First-principles data

Q: What does CCSD(T)//ωB97X-D3(BJ) give for the gas-phase dissociative ionization e⁻ + WF5(SH) → WF4(SH) + F⁺ + 2 e⁻ (remark: not checked against measurements; some of this molecule's thresholds have a large triples correction)?
A: The thermochemical onset at 0 K is 21.48 eV.

Q: What does r2SCAN+rVV10 give for the reaction La-O + H2O → La-OH + H-O of one molecule with one La-O bond in amorphous La2O3 (at one 2.34 Å bond picked as typical, with the attacked La bonded to 7 O, and the leaving O to 4 La at angles of 96°, 102° and 102° to the bond) (remark: this method missed its lab check on reaction energies; a learned potential made the glass; other bonds change too; the search is unsure in glasses with a metal; the attacked bond doesn't fully break; the search may have missed a lower form)?
A: The product-state energy with the free molecule plus empty glass as the zero of energy (negative = more stable) is -0.53 eV.